Computed values

compound  space group  case  method  remark  highest Γ-point phonon frequency [cm^-1]
FrPtF6  R-3m  under biaxial strain of -1% in the (0001) plane  r2SCAN meta-GGA  without LO-TO splitting  631